When strontium substituting for niobium in beta-diniobium carbide (1 in 18) is calculated with SevenNet-l3i5 (machine-learned potential), the substitution energy is 3.4 eV. When yttrium substituting for lanthanum in monoclinic Rb2AcLaSe4 (P2/m) (1 in 4) is calculated with DFT-PBEsol, the substitution energy is 0.3 eV. We ran r²SCAN+D3(BJ)-ATM on phosphorus substituting for sulfur (site 5 of 7) in monoclinic TaW3S7Se (Pm) (1 in 28) and found that its substitution energy is 2.1 eV. When bismuth substituting for selenium (3-fold site) in tetragonal gallium(III) selenide (I41md) (1 in 24) is calculated with MACE-MPA-0+D3(BJ) (machine-learned potential), the substitution energy is 1.7 eV.